DFT results

compound; space group; system; method; remark; result
second intermediate in the aqueous cleavage of the Si-O bond of Si(OH)3-OGa(OH)2(H2O) (a cluster model of a silicate of Ga) by HF with H3O⁺; -; "3 further explicit waters, etchant at 1 mol/L, its parts already together, associative path; at this point: adduct"; ωB97M-V/SMD//B3LYP-D4; -; "WBI(Si–O_leaving) 0.78; IAO partial charge of the central Si 1.92 e; q_IAO(leaving O) -1.01 e; WBI of the newly formed Si–F bond 0.48"
the gas-phase dissociative electron attachment e⁻ + tBu-amd → CH3CNC(CH3)3 + NtBu⁻; -; parent molecule: the neutral radical of the N,N'-di-tert-butylacetamidinato ligand; PBE0-D3(BJ)//ωB97X-D3(BJ); not checked against measurements; thermochemical onset at 0 K 2.90 eV
diamond cubic Si; Fd-3m; Sb on Si's site next to a vacancy of Si, charge 0, spin 1/2, about Cs symmetry, nucleus: Si with 4 Si at 2.36 Å, 3.83 Å from the atom with the most spin; HSE06; the ground state is unsure; "Voronoi spin population of the atom 0.038 electrons; atomic s spin population ρs (PAW sphere) 0.003 electrons; p-orbital spin population in the atom's PAW sphere 0.014 electrons; integrated d spin density inside the atomic PAW sphere 0.001 electrons"
Si0.5Ge0.5(100)-(2×1), with one H on each dimer atom; -; etch step (*Ge)2(*GeH)SiH + Cl2(g) → (*Ge)2SiHCl + *GeHCl (Cl2 breaking the Si-Ge dimer bond), at a site where one Si atom starts bonded to H at 1.49, Ge at 2.38, Ge at 2.39, Ge at 2.44 Å, 1.22 nm² cell; RPBE//r2SCAN+rVV10; "not checked against measurements; one random arrangement of the alloy"; "ΔE_ads before reaction (negative if bound) 0.10 eV; reaction energy relative to the separated reactants -2.33 eV; reaction energy ΔE = E(product) − E(separated reactants), most favorable site found -2.51 eV"
pseudomorphic Os overlayer on Ir(110); -; -; rev-vdW-DF2; the same calculation in r2SCAN+rVV10 missed its lab check on wetting; "ΔE per atom for adding monolayer 1 from unstrained bulk metal (< 0 for wetting) 0.43 eV; differential formation energy per atom of monolayer 2 (reference: unstrained bulk metal) 0.06 eV; differential formation energy per atom of monolayer 3 (reference: unstrained bulk metal) 0.14 eV; surface energy change Δγ at 1 ML, with the film metal referenced to its bulk 0.65 J m⁻²; adsorption energy per atom of the first monolayer, free-atom reference (positive = exothermic) 8.28 eV; E_buried − E_overlayer per film atom, for the first monolayer under the top substrate layer -0.39 eV"
Be-substituted rocksalt MgO (1 Be_Mg per 16-f.u. cell); -; (001) epitaxial film at a biaxial misfit strain of 0%, R3m phase, pseudocubic axes chosen so that a ≤ b; LDA; "the same calculation in r2SCAN+rVV10 missed its lab check; r2SCAN+rVV10 missed a lab check of how strain shifts anatase's soft mode"; "soft-mode frequency along the a axis 392 cm-1; b-axis soft-mode frequency 392 cm-1; frequency of the soft mode polarized along c 392 cm-1; fraction of the a-axis ionic permittivity due to the soft mode 0.13; relative contribution of the soft mode to the lattice dielectric constant along b 0.13; relative contribution of the soft mode to the lattice dielectric constant along c 0.13"
vapor-phase abstraction reaction of SiH3N(CH3)2 with hydrogen atoms producing SiH3N(CH2)(CH3) and H2; -; -; ωB97M-V//ωB97X-D3(BJ); -; "Eckart tunneling correction factor for the highest transition state at 100 °C 2.7; Eckart tunneling correction factor for the highest transition state at 200 °C 1.9; Eckart tunneling correction factor for the highest transition state at 300 °C 1.5; Eckart tunneling correction factor for the highest transition state at 400 °C 1.4"
rearranged form of amorphous Si3N4 with NH2 and NH, after replacing 0.9 NH2 per nm² by Cl; -; reaction NH2(surface) + HCl(g) → Cl(surface) + NH3(g), 1.16 nm² cell; r2SCAN+rVV10; "not checked against measurements; its edge-sharing tetrahedra may be unusually reactive; one patch of a glass that a learned potential made"; avg. reaction energy, zero to current coverage -0.58 eV
a-InGaZnO4 (low density, 5.24 g/cc); -; "Zn atom (with a share of the trapped electrons; neighbours O at 1.92, 1.94 and 2.02 Å; nearest metal In at 2.64 Å; 1.94 Å from the defect) at an O vacancy holding one H (charge -1; as H on metal; the missing O was bonded to 1 In, 1 Ga and 1 Zn; nearest metals In at 1.5 Å, Ga at 1.7 Å, Zn at 1.9 Å, Zn at 3.4 Å and Zn at 3.4 Å)"; HSE06 on r2SCAN geometries; "such values missed their lab check; a learned potential made the glass; metals trap two of the electrons, and in HSE06 such forms are almost never as stable as charge +1"; "zinc-67 quadrupolar coupling C_Q 15.6 MHz; η (EFG) 0.72"
freestanding (111)-oriented Hf0.5Zr0.5O2 thin film 5 cation layers thick, cut from the ferroelectric orthorhombic Pca2_1 phase; -; polar axis c, Hf and Zr in alternate planes, with 1 × (3 O replaced by 2 N) on each face per 45 Å² cell; one-shot HSE06 on r2SCAN+rVV10 orbitals and geometries; "not checked against measurements; the k-mesh can miss a band edge"; "EA (bulk band edge, positive polar face) 0.88 eV; Eea relative to the bulk conduction-band edge (negatively polarised face) 2.17 eV"
O/Al3Ta(110) adlayer system with atomic O on the Al termination; -; slab cell with a surface area of 1.4 nm²; optB88-vdW//rev-vdW-DF2; "not checked against measurements; lies above a mixture of thinner and denser layers in rev-vdW-DF2"; "mean energy of formation per adsorbate from O2(g) at 4.3 per nm² -4.23 eV; mean energy of formation per adsorbate from O2(g) at 8.6 per nm² -4.14 eV; mean energy of formation per adsorbate from O2(g) at 10.8 per nm² -4.16 eV"
amorphous oxide with a metal composition of In:Ga:Zn = 2:1:3; -; O atom (neighbours Ga at 1.77 Å (which has 4 O), Zn at 1.88 Å (4 O), Zn at 1.97 Å (4 O)), quenched structure 2, no defects; HSE06 ΔSCF on r2SCAN geometries; "not checked against measurements; a learned potential made the glass"; O 1s binding energy relative to the average for oxygen in the defect-free film -0.15 eV
FeF(CO)4⁺ formation from gas-phase FeF2(CO)4 (e⁻ + FeF2(CO)4 → FeF(CO)4⁺ + F + 2e⁻); -; -; PBE0-D3(BJ)//ωB97X-D3(BJ); "not checked against measurements; a ground state's spin is unsure"; thermochemical onset at 0 K 10.98 eV
amorphous WO3 with an OH density of 4.1 nm⁻², as a model of native W oxide; -; reaction O-H* + RuO4 → O* and (RuO4·H)*, in-plane cell area 1.46 nm²; r2SCAN+rVV10; one patch of a glass that a learned potential made; interatomic distance across the newly formed H–O bond in the relaxed product 0.97 angstrom
baddeleyite (zirconia); -; interstitial Li atom, Δμi = 0 for all elements, relative to the elemental phases; rev-vdW-DF2 with HSE06 band edges; "a lower state may be missing; not checked against measurements"; "E_form (EF at midgap) -1.17 eV; defect charge state q (EF at midgap) 1 e"
adlayer of Me-amd on Al-terminated θ-CuAl2(001); -; 1.46 nm² cell, Me-amd: N,N'-dimethylacetamidinate; optB88-vdW//rev-vdW-DF2; "not checked against measurements; the surface itself rearranges"; ΔEf per adsorbate at θ = 4.1 nm⁻² (ref. CH4(g), NH3(g), H2(g)) 2.94 eV